DFT results

When the (001) surface of Ti5MnIr6 in P2/m (19.8 Å film) is calculated with HSE06 (remark: not the ground state; doubtful: it includes the strain energy of another functional's geometry), the surface energy is 2.20 J/m^2.

We ran WC on Y₂NiZn in Fm3̄m, No. 225 and found that its E_form is -0.36 eV/atom.

We ran TM on neutral antisite Mo on the Cr sublattice in MoCr₂ in Fd3̄m, No. 227 (in the molybdenum-rich limit, using a cell of 24 atoms) and found that its formation enthalpy is 0.85 eV.

When neutral antisite Cu on the Al sublattice (12-fold site) in IrCu₂Al₄ in Cmmm, No. 65 (supercell size: 28 atoms) is calculated with r2SCAN, the mean radial displacement of the defect's first coordination shell (positive outward) is -0.023 Å and the maximum atomic displacement in the host lattice is 0.093 Å.

We ran PBEsol on a (110)-oriented surface of Ti₂NbCo in P4/mmm, No. 123 (6.4 Å slab) and found that its E_vac − E_F is 4.27 eV.

When neutral antisite Zn on the Si sublattice in ordered ZnSn₀.₅Si₀.₅N₂ in I4̄, No. 82 (40-atom cell, μ_i = μ_i(pure element)) is calculated with PBEsol (remark: doubtful), the formation enthalpy is 6.11 eV.

We ran TASK on a (100)-oriented surface of KCdAs in P4/nmm, No. 129 (4.5 Å slab) and found that its VBM depth below vacuum is 1.83 eV.

When Mo at the vanadium position (site 1 of 2) in ordered Ta₀.₅Nb₀.₅VO₃ in R3, No. 146 (site fraction 1/8) is calculated with PBEsol+DMFT, the largest persistent d-electron local moment in the paramagnet is 2.595 μB and the max. instantaneous d moment is 2.778 μB.

When a (112̄0)-oriented surface of ThCu₂P₂ in P3̄m1, No. 164 (7.9 Å slab) is calculated with SevenNet-l3i5 (machine-learned potential), the surface energy is 0.86 J/m^2.

When Zn₁₂Sb₅As₃O₂₄ in P1, No. 1 is calculated with PBEsol, the longitudinal sound velocity v_l (polycrystalline) is 2.966 km/s, the shear sound speed (polycrystalline) is 1.755 km/s and the Debye temperature from elastic constants is 230.2 K.

When Co₂Ag₂Cu in R3m, No. 160 is calculated with SOGGA11, the density of states within about 0.4 eV of the Fermi energy is 1.029 states/eV per atom, the electron spin polarization in an energy window around E_F is -68.43 % and the largest local spin magnetic moment μ_spin is 1.716 μB.

When Pb at the As position in cadmium diarsenide in I4₁22, No. 98 (site fraction 1/16) is calculated with LDA (remark: doubtful: it includes the strain energy of another functional's geometry), the substitution energy is 1.20 eV.

When Mg₃Y₂Au₄ in P3̄m1, No. 164 is calculated with optB88-vdW, the density of states within about 0.2 eV of the Fermi energy is 0.549 states/eV per atom.

When Mg₄Au₃As in R3̄m, No. 166 is calculated with PET-MAD-S 1.6 (machine-learned potential), the min. optical phonon freq. at Γ (imag. as negative) is 40.13 1/cm.

When FeNi2 in I4/mmm is calculated with PBEsol, the cell volume per atom is 10.6 Å³ per atom.

When a (100)-oriented surface of NaAg₂AsO₄ in I4̄2m, No. 121 (7.4 Å slab) is calculated with LDA, the CBM depth below vacuum is 5.57 eV.